At the harmonic transition-state theory on optB88-vdW//rev-vdW-DF2 level, the reaction Ru(C6H6)(chd)* → Ru(cyclo[CCHCHCHCHCH])(chd)* + H* on Ru(0001) (chd: 1,3-cyclohexadiene) (remark: the same calculation in rev-vdW-DF2 missed its lab check on barriers) shows a log10 k_fwd (s⁻¹) at 200 °C of 6.8, a log10 k_fwd (s⁻¹) at 300 °C of 7.9, a log10 k_fwd (s⁻¹) at 400 °C of 8.7, a log₁₀(k_−1/s⁻¹), reverse step, per site with θ = 1 for each reacting adsorbate, T = 300 °C of -14.0 and a log10 of the fraction of gas-phase collisions with the surface that lead to reaction at 300 °C of 0.0. According to DD-RSH-CAM, a Sb atom occupying a Mg lattice site in rutile F₂Mg has a most positive stable charge state of 3 e and a q_min (lowest stable charge state) of -5 e. At the r²SCAN+rVV10 level, a surface Ir atom (bonded to 9 Ir, and to Cl and Al of the adsorbate; 0.1 Å above the adsorbate-free surface's top heavy atom) beside intact adsorbed AlMeCl2 on bare Ir(111) (coverage 0.98 per nm²) shows a lower end of the Ir–Ir bond-length range of 2.70 Å, a longest Ir-Ir bond distance of 2.81 Å, a length of the Ir-Cl bond to the adsorbed species of 2.49 Å and a length of the Ir-Al bond to the adsorbed species of 2.92 Å. At the ωB97X-D3(BJ) level, gaseous BCl2(NEtMe)⁺ (doublet, cation of: dichloro(ethylmethylamino)borane) shows a Hirshfeld charge on B of 0.23 e, a net charge on each Cl atom from Hirshfeld population analysis of 0.06 e, a Hirshfeld charge of the ethylmethylamido group of 0.66 e, an integrated spin density on the B atom (Hirshfeld partitioning) of 0.04, a Hirshfeld ρs per Cl atom of 0.03 and an ethylmethylamido Hirshfeld spin population of 0.90. According to r²SCAN-D4/SMD//B3LYP-D4, the aqueous Ti(OH)₃-OTi(OH)₃ + H₂O₂ reaction (Ti–O cleaved, etchant O–O bond preserved, TiO₂ cluster model) (3 further explicit waters, etchant at 1 mol/L, a path on which the metal first binds the new group) (remark: this method missed its lab check; includes the metal's uptake of water; the metal may hold too few waters; forms with a further bridge, which can be much lower, were left out) has a G_rel of intermediate 3 (bond intact, new non-H2O ligand on metal, zero at separated reactants, 25 °C) of -44.1 kJ mol⁻¹, a free energy of the H-transfer transition state TS4 relative to the isolated reactants at 25 °C of -8.7 kJ mol⁻¹, a Gibbs energy of the fourth intermediate relative to the separated reactants (with the bond whole and a new group other than water on the metal, 25 °C) of -25.4 kJ/mol, a relative Gibbs energy of transition state 5 (Ti–O scission, 25 °C, separated reactants = 0) of 3.5 kJ mol⁻¹ and a ΔGPC relative to isolated reactants (T = 25 °C) of -23.8 kJ mol⁻¹. At the rev-vdW-DF2 level, the elementary step H₂O₂* → 2OH* on the Cu(111) surface shows an O–O separation in the transition state of the bond undergoing scission of 1.53 Å, a rigid-slab imaginary frequency at the first-order saddle point, given as a positive number of 138 cm⁻¹, a net Bader charge of the adsorbate at the transition state of -0.07 e and a ZPVE correction to the forward barrier height of -0.03 eV. At the transition-state theory on rev-vdW-DF2//r²SCAN+rVV10 level, the reaction Mo(PhEt)2 → Mo(PhEt)* + PhEt* (Mo(PhEt)2 = bis(ethylbenzene)molybdenum) at a full inhibitor layer of ethanol (bound by EtOH → C2H5O* + ½ H2; 5.9 per nm²) on clean Mo(110) (1.54 nm² cell, gas at 10 Pa) (remark: not checked against measurements; a by-product's leaving isn't counted; from a constrained structure, not a true saddle; the inhibitors move aside, over an unknown barrier; the top may be a constrained point on the way into the layer; with estimated vibrations) shows a log10 of the net rate per site in s⁻¹ at 150 °C, ignoring competing reactions of -44.4, a log10 of the net rate per site in s⁻¹ at 250 °C, ignoring competing reactions of -36.1 and a log10 of the net rate per site in s⁻¹ at 350 °C, ignoring competing reactions of -30.4. According to ωB97M-V//r²SCAN+rVV10, the reaction Si2H6(g) → SiH3* + SiH3* (dissociative adsorption) at the two atoms of one dimer (bare Si and bare Si) on otherwise H-covered Si0.5Ge0.5(001)-2×1 (2.46 nm² cell) (remark: r2SCAN+rVV10 missed its lab check on barriers; one random arrangement of the alloy) has an activation energy from the adsorbed state of 0.47 eV, an energy of the transition state above the separated reactants of -0.12 eV, a reverse reaction barrier of 2.66 eV and an overall reaction barrier, maximum energy rise from any state to a subsequent state of 0.47 eV.